Calculated properties

1. CuSSb [Pnma, no. 62]: DFT-r2SCAN average volume per atom 22.5 Å^3/atom